| compound | space group | system | method | remark | result |
|---|---|---|---|---|---|
| B solute at the Σ9(114)[1-10] STGB in bcc Mo | - | one solute atom per 0.84 nm² | RPBE | only its sign in r2SCAN was checked against measurements | change in ideal work of separation per segregant atom, Rice-Wang thermodynamic model, segregant remaining at its as-fractured site (negative if embrittling) 0.55 eV |
| S segregated to the Σ75 (3 -4 0)/(2 -11 10) asymmetric grain boundary (52.2°) in fcc Cu | - | lowest arrangement found, 4.17 solute atoms per nm² | r²SCAN | not checked against measurements; the solute changed the boundary's structure; a lower structure may exist | mean E_seg per solute from the lowest-energy site in bulk Cu, negative if bound -1.11 eV |
| Mo-site Cu in the (112)[1-10] symmetric tilt GB of MoSi₂ (C11b) | - | 1.22 solute atoms per nm² | PBEsol | not checked against measurements | lowest segregation energy relative to the same kind of site in bulk MoSi₂ (negative if bound) -0.55 eV |
| amorphous In-Ga-O with In:Ga = 1:1 | - | O atom (bonded to 1 In and 2 Ga; 3.87 Å from the defect) at an O vacancy holding one H (charge +1; as H on metal; the missing O was bonded to 1 In and 2 Ga; nearest metals Ga at 1.8 Å, Ga at 2.2 Å, In at 2.5 Å, Ga at 2.8 Å and In at 3.6 Å) | LAK on r2SCAN geometries | such values missed their lab check; a learned potential made the glass | C_Q(¹⁷O) 3.87 MHz |
| β-Si3N4(0001) with 6.0 NH2 and 6.0 NH per nm² | - | band of the antisymmetric Si-N stretch of NH bonded to two Si (one mode per cell) at the reacting site after the step N-H* + Si(nPr)Cl3 → N-Si(nPr)Cl2* + HCl, 1.5 nm² cell | PBEsol | the product may have lower forms | average interatomic distance in the bonds that stretch 1.708 Å |
| Al₂O₃/Al₀.₂₅Ga₀.₇₅N(0001) | - | O atom (bonded to 3 Al at 1.76 to 1.86 Å; 2.9 Å from the defect's centre; 1.3 Å into the amorphous Al2O3 from the interface at the N face (000-1) of Al0.25Ga0.75N) at an O vacancy (charge 0; 3.9 Å into the amorphous Al2O3 from the interface at the N face (000-1) of Al0.25Ga0.75N) in a stack | PBEsol ΔSCF on HSE06 geometries | atoms' shifts narrowly missed their lab check; one small model of the interface; the glass has partly ordered | O 1s core-electron binding energy shift (ΔCEBE), zeroed at the interior average of the amorphous Al₂O₃ film without the defect 0.23 eV; ΔE_init(O 1s) relative to the mean binding energy inside defect-free a-Al₂O₃ 0.52 eV; final-state contribution to the O 1s core-level shift relative to the mean line inside defect-free amorphous Al₂O₃ -0.29 eV |
| gas-phase DEA channel TaCl₄(OAc) + e⁻ → TaCl₄ + OAc⁻ | - | - | PBE0-D3(BJ)//ωB97X-D3(BJ) | not checked against measurements | thermochemical threshold Eth(0 K) 1.11 eV |
| clean NiAl(110) surface | - | C atom (bonded to 3 H and C) of intact adsorbed EtCOOH, coverage 1.08 per nm² | r2SCAN on r2SCAN+rVV10 geometries | the hole is probably overscreened in this small cell; a charge-transfer final state, so the main line may lie higher | q_Bader(C) with the core hole (hole charge included) -1.12 e; change in adsorbate Bader electron population from the ground state to the core-hole state (overestimates electron transfer) 0.53 |
| isolated Kr⁰–Cd⁰ atom pair | - | lowest electronic state found, relative to the separate atoms | scalar-relativistic ωB97M-V | not checked against measurements | V(r = 0.3 Å) 10347.8 eV; V(r = 0.35 Å) 7022.9 eV; V(r = 0.4 Å) 4982.5 eV; V(r = 0.45 Å) 3508.1 eV; V(r = 0.5 Å) 2530.5 eV; V(r = 0.6 Å) 1431.1 eV |
| amorphous In-Ga-Zn oxide (In:Ga:Zn = 2:1:2) | - | Zn atom (bonded to 4 O; 3.21 Å from the defect) at interstitial H (charge -1; as H on metal; nearest metals In at 1.8 Å, In at 2.0 Å, In at 3.0 Å, Ga at 3.0 Å and Zn at 3.2 Å) | HSE06 on r2SCAN geometries | such values missed their lab check; a learned potential made the glass; usually not the lowest form at this charge | zinc-67 quadrupolar coupling C_Q -18.3 MHz |
| the gas-phase dissociation VH⁻ → V⁻ + H | - | - | ωB97M-V//ωB97X-D3(BJ) | not checked against measurements | dissociation energy at 0 K 2.60 eV |
| zinc blende Si₀.₅Ge₀.₅ | F-43m | fluorine in an interstitial position complexed with a vacant silicon site, an ordered alloy, net spin 1 μB at charge 0 and 2 μB at charge -1 | HSE06 + one-dimensional multiphonon theory | the same atoms are lower as another defect; the spin is unsure; from an extrapolated curve; other routes probably dominate; such values missed their lab check badly, and real capture can be far faster | direct multiphonon electron capture cross-section at room temperature, charge state 0 1.1e-17 cm²; direct multiphonon electron capture cross-section at 150 K, charge state 0 1.3e-19 cm²; direct multiphonon electron capture cross-section at 450 K, charge state 0 6.9e-17 cm²; electron capture coefficient Cn at room temperature by direct multiphonon capture, initial charge state 0 2.2e-10 cm³/s; Ea of the electron capture cross section around 300 K, defect initially in charge state 0 0.14 eV; direct non-radiative multiphonon capture cross-section for holes at room temperature, defect initially in charge state -1 1.7e-20 cm² |
| Cl-loss channel forming Sb(CF₃)Cl⁻ in DEA to gaseous Sb(CF₃)Cl₂ | - | - | B2GP-PLYP-D3(BJ)//ωB97X-D3(BJ) | not checked against measurements | thermochemical threshold Eth(0 K) 1.18 eV |
| corundum (Al₂O₃) | - | vacant aluminum site complexed with germanium substituting for aluminum, charge -1, spin 1/2, about C1 symmetry, nucleus: Ge with 6 O at 1.84 to 1.95 Å, part of the defect, 5.46 Å from the atom with the most spin | HSE06 | the isotropic part lacks core polarization | ⁷³Ge Fermi contact hyperfine interaction 0.14 MHz; b(⁷³Ge) (hyperfine tensor with A∥ = a + 2b) -0.02 MHz |
| Ti-alloyed polar Pca2₁ HfO₂ with Ti on 9.38% of cation sites | - | stress-free, one quasi-random Hf29Ti3O64 cell | LDA | not checked against measurements | calculated band-gap energy (counting any defect levels) 2.99 eV |
| Ge(GeH₃)₂(OH)–SiH₃ in an aqueous environment | - | before any attack on the bond shown by the dash | B3LYP-D4/C-PCM | - | d(Ge–Si) for the bond to the leaving group 2.396 Å |
| m-HfO₂ | - | nitrogen in an interstitial position complexed with silicon substituting for hafnium, charge 0, spin 1/2, about C1 symmetry, nucleus: O with 1 N at 1.33 Å and 2 Hf at 2.14 to 2.15 Å, 1.33 Å from the atom with the most spin | PBEsol on HSE06 geometries | this charge is never the stable one; the sign means little, as η is near 1 | CQ(¹⁷O) -10.1 MHz |
| monoclinic ZrO₂ of space group P21/c doped with Al (6.25% of cation sites) and Ga (6.25% of cation sites), compensated by vacancies on 3.12% of O sites | - | stress-free, one quasi-random Zr28Al2Ga2O62 cell | HSE06 | not checked against measurements | calculated band-gap energy (counting any defect levels) 5.32 eV |
| Zr-substituted perovskite SrTiO₃ (1 Zr on Ti sites per 4 formula units) | - | (111) film at +2% biaxial strain, space group P1, pseudocubic axes a ≤ b ≤ c, single domain at 0 K and fixed strain | LDA | the same calculation in r2SCAN+rVV10 missed its lab check; for one orientation of the dopants; the cell is polar, so this may be a frozen ferroelectric's response; omits the quantum motion that keeps real SrTiO3 non-polar | lowest principal static k-value 46.4; median eigenvalue of the static permittivity tensor εs 86.7; static relative permittivity εr (maximum principal value) 120 |
| process CH₃C(O)OOH + Si(OH)(GeH₃)(SiH₃)₂ → CH₃COOH + Si(OH)(GeH₃)(SiH₃)(OSiH₃) in the aqueous phase | - | undissociated molecules at 1 mol/L in pure water, no explicit solvent | LC-ωPBE-D3(BJ)/SMD//B3LYP-D4 | checked against only a few measurements | change in Gibbs energy on reaction at 25 °C -511.8 kJ mol⁻¹ |
| Cl dissociation step SiClOC(CH₃)(CHC(CH₃)(O))(ad) → SiOC(CH₃)(CHC(CH₃)(O))(ad) + Cl(ad) on the Si-terminated IrSi(011) slab (bulk cell with b < a < c) | - | - | rev-vdW-DF2 | this method missed its lab check | activation energy from the adsorbed reactant 0.42 eV |
| the gas-phase dissociative electron attachment e⁻ + SiClI2 → SiClI⁻ + I | - | - | B2GP-PLYP-D3(BJ)//ωB97X-D3(BJ) | not checked against measurements | thermochemical threshold Eth(0 K) 0.06 eV |
| one Sr atom on free-standing graphene with a four-atom hole (one C and its three neighbours) | - | - | RPBE on r2SCAN+rVV10 geometries | not checked against measurements; leaving the opening costs more | through-plane migration barrier across the sheet from the landing site 2.53 eV |
| isolated Co⁰–Cs⁰ atom pair | - | lowest electronic state found, relative to the separate atoms | scalar-relativistic MP2 | not checked against measurements | V(r = 1 Å) 150.6 eV; V(r = 1.1 Å) 92.11 eV; V(r = 1.2 Å) 56.58 eV; V(r = 2.2 Å) 0.260 eV; V(r = 2.4 Å) -0.390 eV |
| the gas-phase reaction SiMe3(OtBu) → SiMe3 + OtBu | - | - | a collision-limit estimate on r2SCAN-D4//PBE0-D3(BJ) | not checked against measurements | log10 of an upper bound on the high-pressure rate constant in s⁻¹ at 200 °C -30.9; log10 of an upper bound on the high-pressure rate constant in s⁻¹ at 300 °C -22.1; log10 of an upper bound on the high-pressure rate constant in s⁻¹ at 400 °C -15.9 |
| C in place of one Si atom in the top plane of the Si-terminated Mo3Si(110) surface | - | - | r2SCAN+rVV10 on rescaled rev-vdW-DF2 geometries | the same calculation in rev-vdW-DF2 missed its lab check on pure metals | substitutional incorporation energy (C supplied by gaseous CH₄ minus 2 H₂, displaced Si going to crystalline Si) 3.35 eV; energy of segregation from the corresponding site 3.2 Å deep to this site (negative if favorable) -1.92 eV |
| an isolated pair of neutral Be and Sr atoms | - | lowest electronic state found, head-on collision, by centre-of-mass energy | scalar-relativistic CCSD(T) | not checked against measurements; less sure, as one determinant describes the pair poorly | r_min at 1 eV 2.552 Å; r_min at 3 eV 2.041 Å; r_min at 10 eV 1.443 Å |
| F⁻ + Sn(NH₂)⁺ ion-pair channel of gas-phase SnF(NH₂) under electron impact | - | - | B2GP-PLYP-D3(BJ)//ωB97X-D3(BJ) | not checked against measurements | thermochemical threshold Eth(0 K) 8.42 eV |
| gas-phase dissociative ionization e⁻ + Mo(NtBu) → Mo + NtBu⁺ (rearranged) + 2 e⁻ | - | - | ωB97M-V//ωB97X-D3(BJ) | not checked against measurements; unsure, as CCSD(T) disagrees; a ground state's spin is unsure | thermochemical threshold Eth(0 K) 9.34 eV |
| Si(100)-(2×1):H with one H per dimer atom | - | MoCl5 adsorbed, 1.18 nm² cell | transition-state theory on rev-vdW-DF2//r2SCAN+rVV10 | not checked against measurements | kB T² d ln k_des/dT for molecular desorption at 250 °C 0.61 eV; log10 k_des (k_des in s⁻¹) for desorption of the intact molecule at 150 °C 9.1; log10 k_des (k_des in s⁻¹) for desorption of the intact molecule at 250 °C 10.6; log10 k_des (k_des in s⁻¹) for desorption of the intact molecule at 350 °C 11.5; log10 k_des (k_des in s⁻¹) for desorption of the intact molecule at 450 °C 12.2 |
| amorphous In-Ga-Zn oxide (In:Ga:Zn = 5:1:3) | - | O atom (bonded to 2 In, 1 Ga and 1 Zn; 3.65 Å from the defect) at an O vacancy (charge 0; the missing O was bonded to 2 In, 1 Ga and 1 Zn; nearest metals In at 1.6 Å, In at 2.0 Å, Zn at 2.5 Å, Ga at 2.8 Å and Zn at 3.6 Å) | LAK on r2SCAN geometries | such values missed their lab check; a learned potential made the glass | C_Q(¹⁷O) 2.94 MHz |
| pristine W(110) | - | inhibitor layer of phenylphosphonic acid (bound by PhPO3H2 → PC6H6O3* + ½ H2), 1.48 nm² cell | RPBE//r2SCAN+rVV10 | r2SCAN+rVV10 missed its lab check on layers' densities and losses | saturation coverage, until sites run out or further molecules gain over 2.0 eV less than the first 2.0 molecules per nm² |